Computed values

r2SCAN meta-GGA predicts that monoclinic BaAgGa in C2/m, monoclinic has a calculated band gap Eg of 0.00 eV.

HSE06 hybrid DFT gives monoclinic Tl5PaS4 in C2/m, monoclinic a calculated band gap Eg of 0.00 eV.

r2SCAN meta-GGA gives monoclinic Ti4Ni2Zn5 in P2/m, monoclinic a calculated band gap Eg of 0.00 eV.

HSE06 hybrid DFT predicts that monoclinic K2NaInCl4 in P2/m, monoclinic has a calculated band gap Eg of 3.89 eV.

HSE06 hybrid DFT gives monoclinic Rb2Li2ZrSe4 in C2/m, monoclinic a calculated band gap Eg of 1.68 eV.

HSE06 hybrid DFT gives monoclinic Li2CuAs2 in C2/m, monoclinic a calculated band gap Eg of 0.00 eV.

r2SCAN meta-GGA gives Zr2TiRh4As4 in Pm a calculated band gap Eg of 0.00 eV.

HSE06 hybrid DFT gives monoclinic Y5AsSe5 in C2/m, monoclinic a calculated band gap Eg of 0.00 eV.

r2SCAN meta-GGA gives monoclinic NiRhPd in Cm, monoclinic a calculated band gap Eg of 0.00 eV.

r²SCAN+U+rVV10 predicts that TlCaMnCl6 in P-3 has a calculated band gap Eg of 1.05 eV.

HSE06 hybrid DFT gives tetragonal SrCu2(BO3)2 in I4/mcm, tetragonal a calculated band gap Eg of 3.85 eV.

HSE06 hybrid DFT gives HoSF in P4/nmm (remark: 4f levels left out) a calculated band gap Eg of 2.21 eV.

r2SCAN meta-GGA gives Ca2Au2In3Al in Cm a calculated band gap Eg of 0.00 eV.

HSE06 hybrid DFT gives rhombohedral Zn2MnF6 in R3, rhombohedral a calculated band gap Eg of 4.08 eV.

HSE06 hybrid DFT gives Fe3B7O13I in F-43c a calculated band gap Eg of 3.93 eV.

HSE06 hybrid DFT gives perovskite CaFeO3 in Pnma, orthorhombic a calculated band gap Eg of 0.00 eV.

HSE06 hybrid DFT predicts that rhombohedral Na3AmCl6 in R3, rhombohedral has a calculated band gap Eg of 3.09 eV.

HSE06 hybrid DFT gives FeN2Se2 in C2/m a calculated band gap Eg of 0.00 eV.

r2SCAN meta-GGA gives monoclinic NbRuPd in C2/m, monoclinic a calculated band gap Eg of 0.00 eV.

r²SCAN+U predicts that monoclinic K3Cu2ZnF9 in C2, monoclinic has a calculated band gap Eg of 2.52 eV.

r²SCAN+U predicts that K3NaPu2O9 in P-3m1 has a calculated band gap Eg of 1.79 eV.

HSE06 hybrid DFT gives perovskite KCuF3 in I4/mcm a calculated band gap Eg of 4.43 eV.

HSE06 hybrid DFT gives monoclinic Cs3BiPu2Te6 in C2/m, monoclinic a calculated band gap Eg of 2.19 eV.

r²SCAN+rVV10 gives orthorhombic BaMgSnS4 in Fdd2, orthorhombic a calculated band gap Eg of 3.06 eV.